DFT results

Task: estimate the RPBE result for Si substituting for Co at the Σ9 (221)[1-10] symmetric tilt grain boundary in fluorite CoSi2 (solute coverage of 0.79 nm⁻²) (remark: not checked against measurements).
Answer: segregation energy from the same sort of site in bulk CoSi2 (negative if bound) (most stable site) -0.21 eV